Calculations on Gd3Ni6Sn2 [Im-3m] with r2SCAN (remark: the magnetic order is undecided) yield a net magnetization of 0.07 μB per atom.